monoclinic ordered Cs₀.₄Na₀.₆Br (C2/m, No. 12) by DFT-PBEsol → enthalpy of formation -1.7 eV per atom
monoclinic Cd₂Si₂As₃P (C2, No. 5) by DFT (LDA) → calculated bandgap energy 0.7 eV
orthorhombic Cu₂FeGeSe₄ (Fmm2, No. 42) by DFT-HSE06 → largest local spin magnetic moment μ_spin 3.431 μ_B
trigonal Ta₂Nb₂CN₃ (P3̄m1, No. 164), substitutional O impurity at the N site (next to 6 Ta), doped with 16.7% oxygen by r²SCAN+SOC → near-Fermi-level density of states (DOS, window half-width ≈ 0.4 eV) 0.373 states/eV per atom
TiSn2TaS8 (P2/m) by optPBE-vdW → enthalpy of formation -0.9 eV per atom
tetragonal V₄GaSi (P4/mmm, No. 123) by rSCAN → near-Fermi-level density of states (DOS, window half-width ≈ 0.4 eV) 0.736 states/eV per atom
Sr₄ZnIn, (110) thin film, thickness t ≈ 8 Å by DFT-HSE06 → E_vac − E_F 2.8 eV
wurtzite MgS (P63mc), (11-20) surface, 6.0 Å film by r²SCAN+D4 → E_vac − E_CBM 2.6 eV
BaInP (Pnma), (100) surface, 15.2 Å film by SG4 → calculated bandgap energy 0.0 eV
Ca2Mg2CuP3 (P63/mmc), neutral Ca-on-Mg antisite, 48-atom cell by DD-RSH-CAM → calculated energy separation between the highest filled and lowest empty states 1.291 eV
trigonal CaAu₂AgZn₂ (P3̄m1, No. 164), (112̄0) slab, 8.9 Å thin film by DFT (LDA) → E_vac − E_F 3.8 eV
tetragonal ordered Sn₀.₃₇₅Si₀.₆₂₅ (I4̄2m, No. 121), substitutional In impurity at the Sn site (site 2 of 2), 1 out of 15 by r²SCAN+SOC (remark: doubtful) → energy of substitution 0.3 eV